When zinc-blende ZnTe (110) (4.3 Å slab) is calculated with SCAN, the electron affinity is 2.92 eV. As measured, ZnTe (cubic, F-43m) has an electron affinity of 3.5 eV.
When the (11-20) surface of Mg4S2SeTe (space group P3m1) (4.2 Å film) is calculated with PBEsol, the electron affinity is 3.16 eV.
When a two-dimensional structure of H$_2$CrO$_2$ (space group Cmc2$_1$) (thickness of 2 layers) is calculated with r²SCAN+rVV10 (remark: not the ground state), the electron affinity is 1.70 eV.
We ran r²SCAN+D4 on hexagonal cadmium telluride (10$\bar{1}$0) (16.2 Å slab) and found that its electron affinity is 3.93 eV. Experimentally, CdTe (zinc blende, F-43m) has an electron affinity of 4.3 eV.
We ran HSE06@PBE on sodium carbide (110) (space group I4$_1$/acd) (9.6 Å slab) and found that its electron affinity is 1.27 eV.
We ran HSEsol on a sheet of BiSb5Te9 (space group Cm) (1 layer) and found that its electron affinity is 4.34 eV.
When the (0001) surface of Lu2S3 (space group R-3c) (9.0 Å film) is calculated with PBEsol, the electron affinity is 4.71 eV.
When cadmium indium selenide (101) (space group I$\bar{4}$2m) (10.6 Å slab) is calculated with PBEsol, the electron affinity is 4.84 eV.
We ran rev-vdW-DF2 on a two-dimensional structure of Bi$_5$SbSeTe$_8$ (space group Cm) (thickness of 2 layers) and found that its electron affinity is 4.50 eV.
When brookite titania (010) (space group Pbca) (4.6 Å slab) is calculated with PBEsol, the electron affinity is 4.65 eV. When TiO2 (phase not stated) is measured, the electron affinity is 4.1 eV.
We ran AM05 on the (10-10) surface of wurtzite AlAs (space group P63mc) (10.4 Å film) and found that its electron affinity is 3.63 eV. Experimentally, AlAs (F-43m) has an electron affinity of 3.5 eV (approximate value).
When SnGeSi$_4$ (100) (space group Imm2) (8.1 Å film with H-terminated surfaces) is calculated with revPBE, the electron affinity is 3.46 eV.